zinc dichloride (space group Pbcn, no. 60) was studied in r²SCAN, where its formation energy per atom equals -1.29 eV per atom. Experiment gives ZnCl2 (phase not stated) a formation enthalpy of -415.89 kJ/mol (298 K).

thorium manganese copper germanide (ThMnCuGe2) (space group Cmme, no. 67) was studied in r²SCAN, where its formation energy per atom equals -0.53 eV per atom.

Within PBE, rubidium thallium sulfide (RbTlS) (space group P2_1/m, no. 11) is found to have a formation energy per atom of -0.73 eV per atom.

cadmium metaarsenate (space group P-31m, no. 162) was studied in r2SCAN+rVV10, where its formation energy per atom equals -1.47 eV per atom.

calcium manganese silicide (CaMnSi) (space group P4/nmm, no. 129) was studied in r2SCAN+rVV10, where its formation energy per atom equals -0.53 eV per atom.

pyrite-type SnO2 (space group Pa-3) was studied in HSE06, where its formation energy per atom equals -1.57 eV per atom. When SnO2 (rutile, P42/mnm) is measured, the formation enthalpy is -580 kJ/mol, or -2 eV/atom.

Within r²SCAN, potassium cyanide (space group P2_1/m, no. 11) is found to have a formation energy per atom of -0.35 eV per atom. Measurements on KCN (I, Fm-3m) find a formation enthalpy of -113.47 kJ/mol (298.15 K, solution calorimetry).

Within r²SCAN, mercuric telluride (space group I-43d, no. 220) is found to have a formation energy per atom of -0.11 eV per atom. In experiments on HgTe (F-43m), the formation enthalpy is -33.9 kJ/mol (298 K).